Ag1 Ga1 S5 Zn3 (space group P1, No. 1) by DFT-r2SCAN → static permittivity 8.7
B2 Cr1 Ga1 O6 (space group R-3, No. 148) by r2SCAN+U and HSE06 → static permittivity 8.8